DFT results

triclinic Ge4La12S28Sn (No. 1) by r²SCAN -> elastic constant (C44) 36.0 GPa, elastic constant (C55) 28.6 GPa, elastic constant (C66) 35.6 GPa, elastic constant (C14) 1.9 GPa, elastic constant (C15) 0.2 GPa, elastic constant (C16) -1.2 GPa
monoclinic Cs3O7RbV2 (No. 12) by r²SCAN -> volume 21.2 Å³ per atom
FrZnCmTe3 (Cmcm) by r²SCAN+rVV10 -> hole mass (along a) 0.23 m_e, hole mass (along c) 2.5 m_e, hole mass (along b) 3.3 m_e
rhombohedral Al2Ba2Mg15 (No. 166) by r²SCAN -> permittivity at 633 nm (ε1) -24, permittivity at 633 nm (ε2) 22